{"compound": "alpha-cristobalite SiO2 (101) surface carrying 4.9 × 10¹⁴ NH2/cm²", "system": "band of the scissor of NH2 bonded to Si (3 modes per cell) at the reacting site before the step N-H* + Hf(NEtMe)4 → N-Hf(NEtMe)3* + HNEtMe, A_cell = 1.6 nm²", "method": "GGA-PBEsol", "remark": "not checked against measurements; one of several forms of this termination", "out-of-plane IR intensity per cell [km/mol]": 69}
{"compound": "the reaction Hf(N(CH3)2)N* → HfN* + N(CH3)2* on Hf/N-terminated HfN(100)", "method": "harmonic transition-state theory on RPBE//rev-vdW-DF2", "remark": "the program warned about an electronic state", "log10 of the forward rate constant in s⁻¹ at 200 °C": 4.0, "log10 of the forward rate constant in s⁻¹ at 300 °C": 5.6, "log10 of the forward rate constant in s⁻¹ at 400 °C": 6.6, "common logarithm of the rate constant of the back reaction in s⁻¹ per site, at 300 °C and unit coverages": 6.3}
{"compound": "gas-phase electron-impact dissociative ionization WSCl4 + e⁻ → S⁺ + WCl4 + 2e⁻", "method": "ωB97M-V//ωB97X-D3(BJ)", "remark": "not checked against measurements", "0 K thermochemical limit for the reaction [eV]": 14.10}
{"compound": "2H-AlN", "system": "K_Al defect", "method": "r2SCAN with HSE06 band edges + a polaron self-interaction correction", "remark": "such peaks were too low in GaN", "emission peak energy for radiative electron capture in charge state -1 [eV]": 2.23}
{"compound": "gaseous ReOCl", "system": "name: chlorooxorhenium", "method": "ωB97M-V//ωB97X-D3(BJ)", "remark": "the singlet is spin-contaminated, so the true gap is probably about twice this", "S–T gap E_singlet − E_triplet (without ZPVE) [eV]": 0.35}
{"compound": "diamond cubic Si", "space_group": "Fd-3m", "system": "Ni_Si defect, ground-state structure at each charge state q", "method": "DD-r2SCAN", "remark": "the spin is unsure", "defect relaxation volume for q = 0 [Å³]": -8.4, "biaxial strain coefficient of the defect formation energy ((001) plane, tensile positive), lowest value over all orientations, charge state 0 [meV/%]": -16, "biaxial strain coefficient of the defect formation energy ((001) plane, tensile positive), highest value over all orientations, charge state 0 [meV/%]": 213, "strain derivative of the defect formation energy for uniaxial stress along [110] (tensile strain positive), charge state 0, minimum over defect orientations [meV/%]": -54, "rate of change of the formation energy with uniaxial-stress tensile strain along [110], q = 0, highest value over orientations [meV/%]": 100}
{"compound": "gas-phase reaction RhCp(CO)(PEt3) → RhCp(CO) + PEt3", "method": "PBE0-D3(BJ)", "length of the Rh-P bond to the dissociating ligand before dissociation [Å]": 2.225, "total Wiberg-Mayer bond order to the leaving ligand": 0.69, "relaxed force constant of the breaking bond [N/m]": 217, "net Bader charge on the leaving group in the reactant [e]": 0.34, "non-ZPE-corrected dissociation energy to fragments in their unrelaxed geometries [kJ mol⁻¹]": 288}
{"compound": "orthorhombic Hf0.5Zr0.5O2(100) on amorphous SiO2", "system": "O atom (bonded to 1 Si at 1.67 Å, 1 Hf at 2.14 Å and 1 Zr at 2.19 Å; 2.1 Å from the defect's centre; 0.5 Å into the orthorhombic Hf0.5Zr0.5O2 from the interface) at an O vacancy (charge +2; 0.3 Å into the orthorhombic Hf0.5Zr0.5O2 from the interface) in a stack", "method": "r2SCAN ΔSCF on HSE06 geometries", "remark": "atoms' shifts narrowly missed their lab check; one small model of the interface; the alloy is an ordered stand-in; includes a wider rearrangement of the stack; atoms move off their sites; the defect has rebonded away from its first site", "EB(O 1s, with defect) − EB(O 1s, same atom without defect) [eV]": 1.79}
{"compound": "hexagonal BN", "system": "Al_B defect, at the measured lattice, charge 0, atom: N with 3 B at 1.50 Å and 1 Al at 2.09 Å, 2.1 Å from the defect", "method": "r²SCAN", "ground-state Bader charge of N [e]": -2.30, "defect-induced change in the Bader charge on nitrogen [e]": -0.08}
{"compound": "diffusion of subsurface O toward the Pd(100) surface", "system": "O coverage 1.6 nm⁻², lowest-energy subsurface site (depth ≤ 2.15 Å) → lowest-energy adsorption site", "method": "RPBE + harmonic transition-state theory on rescaled rev-vdW-DF2 geometries and vibrations", "common logarithm of the first-order rate constant (s⁻¹) at 200 °C": 12.6, "common logarithm of the first-order rate constant (s⁻¹) at 300 °C": 12.7, "common logarithm of the first-order rate constant (s⁻¹) at 400 °C": 12.8}
{"compound": "germanium (100) surface in the 2×1 reconstruction with one hydrogen atom at each end of every dimer", "system": "etch step (*Ge)2(*GeH)GeH + HF(g) → (*Ge)2GeHF + *GeH2 (HF breaking the Ge-Ge dimer bond), 1.28 nm² slab model", "method": "HSE06-D3(BJ)//r2SCAN+rVV10 with a ωB97M-V cluster correction", "remark": "r2SCAN+rVV10 missed its lab check on barriers", "reaction barrier measured from the adsorbed initial state [eV]": 1.52, "transition-state energy relative to the separated reactants [eV]": 1.38, "backward activation energy Ea,b [eV]": 1.74}
{"compound": "a-InGaZnO (In:Ga:Zn = 4:2:3)", "system": "Zn atom (bonded to 3 O; to 4 O without the defect; 2.61 Å from the defect) at an O vacancy (charge +2; the missing O was bonded to 2 In and 2 Zn; nearest metals Zn at 2.3 Å, In at 2.5 Å, Zn at 2.6 Å, In at 3.1 Å and In at 3.3 Å)", "method": "LAK on r2SCAN geometries", "remark": "such values missed their lab check; a learned potential made the glass", "⁶⁷Zn NMR quadrupolar coupling parameter C_Q [MHz]": 56.1}
{"compound": "pristine (100) surface of TiN", "system": "tricarbonyl(trimethylenemethane)ruthenium adsorbed on a full inhibitor layer of methanethiol (bound by MeSH → CH3S* + ½ H2; 6.2 per nm²), slab cell with a surface area of 1.78 nm²", "method": "rev-vdW-DF2//r2SCAN+rVV10", "remark": "not checked against measurements", "molecular adsorption energy (negative if bound) [eV]": -0.39}
{"compound": "titanium boride TiB2", "space_group": "P6/mmm", "system": "O_i defect, O2 partial pressure of 1 bar, provided no compound precipitates", "method": "r2SCAN+rVV10 on rescaled r2SCAN geometries", "remark": "not checked against measurements", "base-10 logarithm of the solid solubility of oxygen at 100 °C in atoms per matrix atom": -37.2, "base-10 logarithm of the solid solubility of oxygen at 400 °C in atoms per matrix atom": -22.9, "base-10 logarithm of the solid solubility of oxygen at 800 °C in atoms per matrix atom": -16.2}
{"compound": "monoclinic HfO2", "system": "Rh_i defect, net magnetization 0 μB (q = +1), 1 μB (q = 0)", "method": "HSE", "remark": "one charge is never the lowest (negative U); a lower electronic state was found; such barriers missed their lab check, and real ones can be far lower", "ΔEb for electron capture, q = +1 (classical, from potential energy curves along the configuration coordinate) [eV]": 0.01, "non-radiative electron-capture barrier by Marcus theory, starting from charge state +1 [eV]": 0.02}
{"compound": "Al2O3-on-Al0.25Ga0.75N heterostructure with (0001) substrate orientation", "system": "Al atom (bonded to 3 O at 1.78 to 1.88 Å and 1 N at 1.89 Å; 3.5 Å from the defect's centre; 0.9 Å into the amorphous Al2O3 from the interface at the N face (000-1) of Al0.25Ga0.75N) at an O vacancy (charge +2; 2.9 Å into the amorphous Al2O3 from the interface at the N face (000-1) of Al0.25Ga0.75N) in a stack", "method": "PBEsol ΔSCF on HSE06 geometries", "remark": "atoms' shifts narrowly missed their lab check; one small model of the interface; the glass has partly ordered; includes a wider rearrangement of the stack; atoms move off their sites; the frozen core made Al's shifts 12% off in test molecules; includes this model's interface dipole", "shift in the aluminum 2p core-electron binding energy from its mean inside the pristine Al0.25Ga0.75N [eV]": 2.33, "Al 2p core-level shift in the initial-state approximation, relative to the average for atoms inside the Al0.25Ga0.75N in the absence of the defect [eV]": 1.90, "screening part of ΔBE(Al 2p) vs. avg. BE inside defect-free Al0.25Ga0.75N [eV]": 0.43}